At the transition-state theory with Eckart tunneling on ωB97M-V//ωB97X-D3(BJ) level, the gas-phase protolysis Ru(Me-amd)2(CO)2 + CH3CH(CH3)OH → Ru(CH3CH(CH3)O)(Me-amd)(CO)2 + HMe-amd (HMe-amd: N,N'-dimethylacetamidine, Me-amd: N,N'-dimethylacetamidinate) (remark: this method missed its lab check on rates) shows a log10 of the fraction of collisions leading to reaction at 100 °C (high-pressure limit) of -15.2, a log10 of the fraction of collisions leading to reaction at 200 °C (high-pressure limit) of -11.8, a log10 of the fraction of collisions leading to reaction at 300 °C (high-pressure limit) of -10.2 and a log10 of the fraction of collisions leading to reaction at 400 °C (high-pressure limit) of -9.6.
At the transition-state theory with Eckart tunneling on ωB97M-V//ωB97X-D3(BJ) level, the gas-phase protolysis SiF(CH3)2(N(CH3)2) + HF → SiF2(CH3)(N(CH3)2) + CH4 (remark: this method missed its lab check on rates) shows a log10 of the fraction of collisions leading to reaction at 100 °C (high-pressure limit) of -21.0, a log10 of the fraction of collisions leading to reaction at 200 °C (high-pressure limit) of -17.5, a log10 of the fraction of collisions leading to reaction at 300 °C (high-pressure limit) of -15.3 and a log10 of the fraction of collisions leading to reaction at 400 °C (high-pressure limit) of -13.6.
According to transition-state theory with Eckart tunneling on ωB97M-V//ωB97X-D3(BJ), the gas-phase ligand-exchange reaction Si(OCH3)4 + Zn(C2H5)2 → Si(CH2CH3)(OCH3)3 + Zn(C2H5)(CH3O) (remark: not checked against measurements) has a log10 of the fraction of collisions leading to reaction at 100 °C (high-pressure limit) of -18.2, a log10 of the fraction of collisions leading to reaction at 200 °C (high-pressure limit) of -15.9, a log10 of the fraction of collisions leading to reaction at 300 °C (high-pressure limit) of -14.4 and a log10 of the fraction of collisions leading to reaction at 400 °C (high-pressure limit) of -13.3.
According to transition-state theory with Eckart tunneling on ωB97M-V//ωB97X-D3(BJ), the vapor-phase conversion of RhCl3 to Rh((CH3)3CNH)Cl2 by protonolysis with (CH3)3CNH2 (byproduct HCl) (remark: this method missed its lab check on rates; a ground state's spin is unsure; needs a change of spin, so may be far slower; overstated, as the saddle lies below the reactants; the pair may be trapped as a complex) has a decadic logarithm of the fraction of reactive collisions for the singlet pathway in the infinite-pressure limit at 100 °C of -2.0, a decadic logarithm of the fraction of reactive collisions for the singlet pathway in the infinite-pressure limit at 200 °C of -2.8, a decadic logarithm of the fraction of reactive collisions for the singlet pathway in the infinite-pressure limit at 300 °C of -3.4 and a decadic logarithm of the fraction of reactive collisions for the singlet pathway in the infinite-pressure limit at 400 °C of -3.7.
According to transition-state theory with Eckart tunneling on ωB97M-V//ωB97X-D3(BJ), the gas-phase oxygen transfer IrCl(CO)2 + N2O → IrOCl(CO)2 + N2 (remark: this method missed its lab check on rates; part of the path wasn't followed, so the barrier may be higher; needs a change of spin, so may be far slower; strong spin-orbit coupling is left out; a far lower saddle may exist) has a decadic logarithm of the fraction of reactive collisions for the singlet pathway in the infinite-pressure limit at 100 °C of -15.9, a decadic logarithm of the fraction of reactive collisions for the singlet pathway in the infinite-pressure limit at 200 °C of -13.3, a decadic logarithm of the fraction of reactive collisions for the singlet pathway in the infinite-pressure limit at 300 °C of -11.6 and a decadic logarithm of the fraction of reactive collisions for the singlet pathway in the infinite-pressure limit at 400 °C of -10.4.
At the transition-state theory with Eckart tunneling on ωB97M-V//ωB97X-D3(BJ) level, the gas-phase reaction Ru(C2H5)Cp(CO)2 + Si(NH2)4 → Ru(C2H5)(NH2)(CO)2 + Si(NH2)3(cyclo[CHCHCHCHCH]) (second reactant: a molecular model of an amino group; surface modeled: silicon nitride) (remark: not checked against measurements; in ωB97M-V at 300 °C it's limited by the products' separation, so only an upper bound; another of the model's groups binds in the highest saddle, which may lie too low) shows a log10 of the fraction of collisions leading to reaction at 100 °C (high-pressure limit) of -33.9, a log10 of the fraction of collisions leading to reaction at 200 °C (high-pressure limit) of -26.3, a log10 of the fraction of collisions leading to reaction at 300 °C (high-pressure limit) of -21.5 and a log10 of the fraction of collisions leading to reaction at 400 °C (high-pressure limit) of -18.8.
According to transition-state theory with Eckart tunneling on ωB97M-V//ωB97X-D3(BJ), the gas-phase oxygen transfer WCp2 + N2O → WOCp2 + N2 (remark: this method missed its lab check on rates; spin-contaminated; needs a change of spin, so may be far slower; strong spin-orbit coupling is left out; a far lower saddle may exist) has a decadic logarithm of the fraction of reactive collisions for the singlet pathway in the infinite-pressure limit at 100 °C of -11.4, a decadic logarithm of the fraction of reactive collisions for the singlet pathway in the infinite-pressure limit at 200 °C of -9.9, a decadic logarithm of the fraction of reactive collisions for the singlet pathway in the infinite-pressure limit at 300 °C of -8.9 and a decadic logarithm of the fraction of reactive collisions for the singlet pathway in the infinite-pressure limit at 400 °C of -8.2.
At the transition-state theory with Eckart tunneling on ωB97M-V//ωB97X-D3(BJ) level, the gas-phase oxidative-addition pathway from Mo(C6H6)(CO)2 + CH3OH to MoH(C6H6)(CH3O)(CO)2 (remark: this method missed its lab check on rates; may be far slower at low pressure) shows a log10 of the fraction of collisions leading to reaction at 100 °C (high-pressure limit) of -9.1, a log10 of the fraction of collisions leading to reaction at 200 °C (high-pressure limit) of -8.4, a log10 of the fraction of collisions leading to reaction at 300 °C (high-pressure limit) of -7.8 and a log10 of the fraction of collisions leading to reaction at 400 °C (high-pressure limit) of -7.4.
According to transition-state theory with Eckart tunneling on ωB97M-V//ωB97X-D3(BJ), the homogeneous gas-phase protolytic reaction between NbF5 and CH3CH2OH producing Nb(CH3CH2O)F4 and HF (remark: this method missed its lab check on rates; overstated, as the saddle lies below the reactants) has a log10 of the fraction of collisions leading to reaction at 100 °C (high-pressure limit) of -4.5, a log10 of the fraction of collisions leading to reaction at 200 °C (high-pressure limit) of -4.7, a log10 of the fraction of collisions leading to reaction at 300 °C (high-pressure limit) of -4.8 and a log10 of the fraction of collisions leading to reaction at 400 °C (high-pressure limit) of -4.9.
According to transition-state theory with Eckart tunneling on ωB97M-V//ωB97X-D3(BJ), the gas-phase ligand exchange MoCp2Cl2 + Al(CH3)3 → Mo(CH3)Cp2Cl + Al(CH3)2Cl (remark: not checked against measurements; spin-contaminated; a far lower saddle may exist; another path may be far faster) has a log10 of the fraction of collisions leading to reaction at 100 °C (high-pressure limit) of -9.8, a log10 of the fraction of collisions leading to reaction at 200 °C (high-pressure limit) of -9.1, a log10 of the fraction of collisions leading to reaction at 300 °C (high-pressure limit) of -8.6 and a log10 of the fraction of collisions leading to reaction at 400 °C (high-pressure limit) of -8.2.
According to transition-state theory with Eckart tunneling on ωB97M-V//ωB97X-D3(BJ), the homogeneous gas-phase protolytic reaction between Ti(CH3)Cl3 and CH3OH producing Ti(CH3O)(CH3)Cl2 and HCl (remark: this method missed its lab check on rates) has a log10 of the fraction of collisions leading to reaction at 100 °C (high-pressure limit) of -7.3, a log10 of the fraction of collisions leading to reaction at 200 °C (high-pressure limit) of -6.8, a log10 of the fraction of collisions leading to reaction at 300 °C (high-pressure limit) of -6.5 and a log10 of the fraction of collisions leading to reaction at 400 °C (high-pressure limit) of -6.2.
At the transition-state theory with Eckart tunneling on ωB97M-V//ωB97X-D3(BJ) level, the gas-phase reaction Ru(acac)2(CO) + C6H5OH → RuH(OC6H5)(acac)2(CO) (second reactant: a molecular model of a phenolic hydroxyl; surface modeled: an oxidised carbon mask, or a resist; acac: acetylacetonate) (remark: not checked against measurements; in ωB97M-V at 300 °C it's limited by the product's own Gibbs energy, so only an upper bound; a species has a lower, rearranged form; needs a change of spin, so may be far slower; a path in another spin may be far faster; the path may end in a higher isomer of the product; a species is a high-lying triplet, not what would really form) shows a decadic logarithm of the fraction of reactive collisions for the singlet pathway in the infinite-pressure limit at 100 °C of -29.9, a decadic logarithm of the fraction of reactive collisions for the singlet pathway in the infinite-pressure limit at 200 °C of -24.6, a decadic logarithm of the fraction of reactive collisions for the singlet pathway in the infinite-pressure limit at 300 °C of -21.1 and a decadic logarithm of the fraction of reactive collisions for the singlet pathway in the infinite-pressure limit at 400 °C of -18.6.
According to transition-state theory with Eckart tunneling on ωB97M-V//ωB97X-D3(BJ), the gas-phase insertion reaction of SiHCl with SiCl4 giving SiHCl2SiCl3 (remark: this method missed its lab check on rates; may be far slower at low pressure) has a log10 of the fraction of collisions leading to reaction at 100 °C (high-pressure limit) of -7.6, a log10 of the fraction of collisions leading to reaction at 200 °C (high-pressure limit) of -7.0, a log10 of the fraction of collisions leading to reaction at 300 °C (high-pressure limit) of -6.6 and a log10 of the fraction of collisions leading to reaction at 400 °C (high-pressure limit) of -6.3.
According to transition-state theory with Eckart tunneling on ωB97M-V//ωB97X-D3(BJ), the gas-phase protolysis MoCl3F3 + HCl → MoCl4F2 + HF (remark: this method missed its lab check on rates) has a log10 of the fraction of collisions leading to reaction at 100 °C (high-pressure limit) of -15.5, a log10 of the fraction of collisions leading to reaction at 200 °C (high-pressure limit) of -13.2, a log10 of the fraction of collisions leading to reaction at 300 °C (high-pressure limit) of -11.6 and a log10 of the fraction of collisions leading to reaction at 400 °C (high-pressure limit) of -10.5.
According to transition-state theory with Eckart tunneling on ωB97M-V//ωB97X-D3(BJ), the gas-phase protolysis SiCl(CH3)3 + HI → SiClI(CH3)2 + CH4 (remark: this method missed its lab check on rates) has a log10 of the fraction of collisions leading to reaction at 100 °C (high-pressure limit) of -24.9, a log10 of the fraction of collisions leading to reaction at 200 °C (high-pressure limit) of -20.5, a log10 of the fraction of collisions leading to reaction at 300 °C (high-pressure limit) of -17.6 and a log10 of the fraction of collisions leading to reaction at 400 °C (high-pressure limit) of -15.6.
According to transition-state theory with Eckart tunneling on ωB97M-V//ωB97X-D3(BJ), the gas-phase protolysis GeH4 + CH3SH → GeH3SCH3 + H2 (remark: this method missed its lab check on rates) has a log10 of the fraction of collisions leading to reaction at 100 °C (high-pressure limit) of -33.1, a log10 of the fraction of collisions leading to reaction at 200 °C (high-pressure limit) of -27.1, a log10 of the fraction of collisions leading to reaction at 300 °C (high-pressure limit) of -23.1 and a log10 of the fraction of collisions leading to reaction at 400 °C (high-pressure limit) of -20.1.
According to transition-state theory with Eckart tunneling on ωB97M-V//ωB97X-D3(BJ), the gas-phase ligand-exchange reaction Co(CH2CHCH2)(CO)3 + TiCl4 → CoCl(CO)3 + Ti(CH2CHCH2)Cl3 (remark: not checked against measurements; needs a change of spin, so may be far slower; another path, which needs no crossing of spins, may set the rate) has a base-10 logarithm of the probability of reaction per collision on the triplet surface at 100 °C in the high-pressure limit of -15.3, a base-10 logarithm of the probability of reaction per collision on the triplet surface at 200 °C in the high-pressure limit of -12.8, a base-10 logarithm of the probability of reaction per collision on the triplet surface at 300 °C in the high-pressure limit of -11.2 and a base-10 logarithm of the probability of reaction per collision on the triplet surface at 400 °C in the high-pressure limit of -10.1.
At the transition-state theory with Eckart tunneling on ωB97M-V//ωB97X-D3(BJ) level, the gas-phase ligand exchange Cu(dmap)2 + Al(CH3)2Cl → Cu(dmap)Cl + Al(dmap)(CH3)2 (dmap: 1-dimethylamino-2-propoxide) (remark: not checked against measurements; in ωB97M-V at 300 °C it's limited by collisions, so only an upper bound; overstated, as the saddle lies below the reactants; the pair may be trapped as a complex) shows a log10 of the fraction of collisions leading to reaction at 100 °C (high-pressure limit) of 0.0, a log10 of the fraction of collisions leading to reaction at 200 °C (high-pressure limit) of 0.0, a log10 of the fraction of collisions leading to reaction at 300 °C (high-pressure limit) of 0.0 and a log10 of the fraction of collisions leading to reaction at 400 °C (high-pressure limit) of -0.2.
At the transition-state theory with Eckart tunneling on ωB97M-V//ωB97X-D3(BJ) level, the gas-phase abstraction Ru(dmbd)(CO)3 + Br → Ru(CH3C(CH2)C(CH2)CH2)(CO)3 + HBr (dmbd: 2,3-dimethylbutadiene) (remark: not checked against measurements) shows a log10 of the fraction of collisions leading to reaction at 100 °C (high-pressure limit) of -7.1, a log10 of the fraction of collisions leading to reaction at 200 °C (high-pressure limit) of -6.3, a log10 of the fraction of collisions leading to reaction at 300 °C (high-pressure limit) of -5.7 and a log10 of the fraction of collisions leading to reaction at 400 °C (high-pressure limit) of -5.2.
At the transition-state theory with Eckart tunneling on ωB97M-V//ωB97X-D3(BJ) level, the gas-phase ligand-exchange reaction ZrCl4 + SiF4 → ZrCl3F + SiClF3 (remark: not checked against measurements; part of the path wasn't followed, so the barrier may be higher) shows a log10 of the fraction of collisions leading to reaction at 100 °C (high-pressure limit) of -13.5, a log10 of the fraction of collisions leading to reaction at 200 °C (high-pressure limit) of -11.6, a log10 of the fraction of collisions leading to reaction at 300 °C (high-pressure limit) of -10.3 and a log10 of the fraction of collisions leading to reaction at 400 °C (high-pressure limit) of -9.4.
According to transition-state theory with Eckart tunneling on ωB97M-V//ωB97X-D3(BJ), the gas-phase ligand exchange Cu(acac)2 + Si2H6 → CuH(acac) + CH3C(O)CHC(CH3)OSiH2SiH3 (acac: acetylacetonate) (remark: not checked against measurements; a lower saddle may exist) has a log10 of the fraction of collisions leading to reaction at 100 °C (high-pressure limit) of -17.0, a log10 of the fraction of collisions leading to reaction at 200 °C (high-pressure limit) of -14.6, a log10 of the fraction of collisions leading to reaction at 300 °C (high-pressure limit) of -13.0 and a log10 of the fraction of collisions leading to reaction at 400 °C (high-pressure limit) of -11.9.
According to transition-state theory with Eckart tunneling on ωB97M-V//ωB97X-D3(BJ), the reaction MoI4(g) + SiH3N(CH3)2(g) → Mo(N(CH3)2)I3(g) + SiH3I(g) (ligand exchange) (remark: not checked against measurements) has a log10 of the fraction of collisions leading to reaction at 100 °C (high-pressure limit) of -9.5, a log10 of the fraction of collisions leading to reaction at 200 °C (high-pressure limit) of -8.8, a log10 of the fraction of collisions leading to reaction at 300 °C (high-pressure limit) of -8.4 and a log10 of the fraction of collisions leading to reaction at 400 °C (high-pressure limit) of -8.0.
According to transition-state theory with Eckart tunneling on ωB97M-V//ωB97X-D3(BJ), the gas-phase protolysis SiH(N(CH3)2)3 + HCOOH → Si(N(CH3)2)3(OCHO) + H2 (remark: this method missed its lab check on rates) has a log10 of the fraction of collisions leading to reaction at 100 °C (high-pressure limit) of -21.7, a log10 of the fraction of collisions leading to reaction at 200 °C (high-pressure limit) of -18.4, a log10 of the fraction of collisions leading to reaction at 300 °C (high-pressure limit) of -16.3 and a log10 of the fraction of collisions leading to reaction at 400 °C (high-pressure limit) of -14.8.
According to transition-state theory with Eckart tunneling on ωB97M-V//ωB97X-D3(BJ), the gas-phase protonolysis MoOCl3 + (CH3)3CNH2 → MoO((CH3)3CNH)Cl2 + HCl (remark: this method missed its lab check on rates; the pair may be trapped as a complex) has a log10 of the fraction of collisions leading to reaction at 100 °C (high-pressure limit) of -9.5, a log10 of the fraction of collisions leading to reaction at 200 °C (high-pressure limit) of -8.9, a log10 of the fraction of collisions leading to reaction at 300 °C (high-pressure limit) of -8.4 and a log10 of the fraction of collisions leading to reaction at 400 °C (high-pressure limit) of -8.1.